| crystal | space group | system | functional | remark | result |
|---|---|---|---|---|---|
| underdense amorphous InGaZnO4 of density 5.24 g/cm³ | - | O atom (bonded to 2 In, 1 Ga and 1 Zn; to 1 In, 1 Ga and 1 Zn without the defect; 3.79 Å from the defect) at an O vacancy (charge +2; the missing O was bonded to 1 In, 1 Ga and 1 Zn; nearest metals Zn at 2.2 Å, Ga at 3.0 Å, Zn at 3.4 Å, In at 3.4 Å and Zn at 3.4 Å) | r2SCAN meta-GGA | not checked against measurements; a learned potential made the glass; the structure isn't a minimum in HSE06; includes a lasting rearrangement of the glass; without the cell's charged background, about 0.2 eV higher per unit of positive charge; with the core hole its sign may differ | initial-state O 1s binding-energy shift (relative to its element's mean in the defect-free film) 0.39 eV; initial-state O 1s binding-energy shift (relative to the same atom without the defect) 0.47 eV |
| diamond cubic silicon | Fd-3m, no. 227 | nearest-neighbor H_i–Ge_Si pair, charge -1, C3v symmetry, atom: the defect's H, with 1 Si as neighbours | r2SCAN meta-GGA | - | single-atom (Einstein) wavenumber (stiffest axis, with all other atoms held) 1286 cm-1; single-atom (Einstein) wavenumber (middle axis, with all other atoms held) 766 cm-1; single-atom (Einstein) wavenumber (softest axis, with all other atoms held) 765 cm-1 |
| substitutional copper on the indium site with additional hydrogen in the vicinity of the amorphous Al2O3/bixbyite In2O3(001) interface | - | 3.7 Å from interface 1, on the bixbyite In2O3 side | HSE06 hybrid DFT | one site in one model; one charge is only metastable; this method missed its lab check | transition level above valence band of bixbyite In2O3 (0/-1) 3.47 eV |
| wurtzite-type AlN with magnesium substituted on 8.33% and titanium on 8.33% of the cation sites | - | (0001)-oriented film at +3% biaxial strain, single Al40Mg4Ti4N48 special quasirandom structure, monodomain | r2SCAN+rVV10 | not checked against measurements | elastic constant C11 322 GPa; elastic constant C12 107 GPa; elastic constant C13 114 GPa; elastic constant C33 218 GPa; elastic constant C44 125 GPa |
| IrSi (iridium monosilicide) | Pnma, no. 62 | (102) slab, outer planes as cut: Ir/Si/Si/Ir at depths of 0.0/0.1/0.4/0.5 Å, axes: 5.6 × 3.3 × 6.3 Å | optB88-vdW//rev-vdW-DF2 | not checked against measurements | surface energy 2.40 J/m2 |
| α-cristobalite SiO2(101) with single silanols (one OH per surface Si) at 4.9 per nm² | - | reaction O-H* + VOCl3 → O-VOCl2* + HCl (first ligand exchange), 1.63 nm² surface cell | r2SCAN+rVV10 | - | zero-point correction to the activation barrier (from the adsorbed state) -0.05 eV; zero-point correction to the transition-state energy (relative to the separated reactants) -0.03 eV; zero-point correction to the adsorption energy before reaction 0.03 eV; zero-point correction to the reaction energy (from the separated reactants to the separated products) -0.13 eV |
| AlN (000-1) surface, 2×2, Al adatoms, otherwise adsorbate-free | - | reaction Ga(CH3)3(g) → Ga(CH3)2* + CH3* (dissociative adsorption; Ga(CH3)2 goes to the N rest atom and CH3 to the Al adatom) at an adatom and the nearest rest atom (bare Al and bare N), 1.00 nm² surface cell | r2SCAN+rVV10 | - | Ga-N distance at the transition state (a bond that the reaction forms) 1.98 Å; C-Al distance at the transition state (a bond that the reaction forms) 2.20 Å; Ga-C distance at the transition state (a bond that the reaction breaks) 2.17 Å; lower bound on the transition state's imaginary frequency 141 cm-1 |
| amorphous indium gallium zinc oxide with an atomic ratio of In:Ga:Zn = 3:1:1 | - | Ga atom (neighbours O at 1.83, 1.86, 1.86, 1.93 and 2.15 Å; nearest metal Zn at 2.80 Å; 2.6 Å from the defect) at interstitial H (charge +1; as a hydroxyl; nearest metals Ga at 2.6 Å, In at 2.6 Å, In at 2.6 Å, In at 3.0 Å and Zn at 3.2 Å) | HSE06 on r2SCAN geometries | such values missed their lab check; a learned potential made the glass | quadrupole coupling C_Q of ⁷¹Ga -20.3 MHz; field-gradient asymmetry η 0.55 |
| monoclinic Hf0.5Zr0.5O2, space group P21/c, with Si substituted on 6.25% of the cation sublattice | - | no applied stress, one SQS realization with cell contents Hf15Zr15Si2O64 | DFT (PBEsol) | not checked against measurements | energy relative to the polar Pca21 phase -50.5 meV per formula unit |
| Pb2ZrTiO6 | R3m | interstitial Si | r2SCAN with HSE06 band edges | a lower state may be missing | zero phonon line (hole capture at charge +2) 2.73 eV; relaxation energy (hole capture at charge +2) 1.72 eV; emission width at 300 K (hole capture at charge +2) 0.75 eV |
| Si(001)-(2×1) with spectator H adatoms and a single Ga atom buried directly below the reaction site | - | reaction Si2H6(g) → SiH3* + SiH3* (dissociative adsorption) at the two atoms of one dimer (bare Si and bare Si), 2.36 nm² surface cell | transition-state theory on rev-vdW-DF2//r2SCAN+rVV10 | r2SCAN+rVV10 missed its lab check on barriers | log10 of the rate of crossing the barrier in s⁻¹ (from the gas at 1 Torr, per free site, 400 °C) 1.4; log10 of the rate of crossing the barrier in s⁻¹ (from the gas at 1 Torr, per free site, 600 °C) 1.6; log10 of the rate of crossing the barrier in s⁻¹ (from the gas at 1 Torr, per free site, 800 °C) 1.8; log10 of the rate of crossing the barrier in s⁻¹ (from the gas at 1 Torr, per free site, 1000 °C) 1.9; log10 of the rate constant of crossing the barrier in s⁻¹ (from the adsorbed state, 400 °C) 9.3; log10 of the rate constant of crossing the barrier in s⁻¹ (from the adsorbed state, 600 °C) 10.0 |
| adatom of titanium on the FeB-type TiSi(010) surface terminated by both Si and Ti atoms | - | unreconstructed | RPBE | the same calculation in r2SCAN missed its lab check on pure metals' adatoms; its lowest form is Ti on Si's site plus Si adatom; uses lower magnetic states in which it wasn't relaxed; this ideal face wouldn't be stable in equilibrium | migration barrier (across [001]) 1.42 eV; activation energy of diffusion, formation plus migration (across [001], stoichiometric crystal at 300 °C) 2.40 eV; saddle-point energy relative to the unreconstructed defect (across [001]) 0.82 eV |
| transfer of one H atom from SiHN(C(CH3)(NCH(CH3)2))(CH(CH3)2)* to the Si-terminated CoSi2(111) surface, leaving SiN(C(CH3)(NCH(CH3)2))(CH(CH3)2)* | - | - | harmonic transition-state theory on rev-vdW-DF2 | this method missed its lab check on barriers | log10 of the forward rate constant in s⁻¹ (200 °C) 4.0; log10 of the forward rate constant in s⁻¹ (300 °C) 5.6; log10 of the forward rate constant in s⁻¹ (400 °C) 6.7; log10 of the backward rate constant in s⁻¹ (300 °C, per site at unit coverages) 0.7 |
| the reaction MoO2I* → MoO2* + I* on Mo(321) | - | - | rev-vdW-DF2 | this method missed its lab check | activation barrier from the adsorbed reactant 0.13 eV |
| two-atom system of uncharged Sn and Ta in free space | - | lowest electronic state found, interaction energy divided by the bare nuclear Coulomb repulsion | scalar-relativistic r2SCAN | not checked against measurements; lacks spin-orbit coupling, which matters here | screening function (1.8 Å apart) 0.000279; screening function (2 Å apart) 6.77e-05; screening function (2.2 Å apart) -4.23e-05; screening function (2.4 Å apart) -9.98e-05 |
| beta-gallium oxide | - | V_Ga, charge -1, spin 1, on the Ga site with 4 O at a mean 1.84 Å, about C2h symmetry, nucleus: Ga with 6 O at 1.93 to 2.10 Å, 3.47 Å from the atom with the most spin, mean of 2 alike | DD-PBE0 on HSE06 geometries | - | quadrupole coupling eQVzz/h of ⁶⁹Ga 12.8 MHz; net spin on the atom (in its Voronoi cell) -0.001 electrons |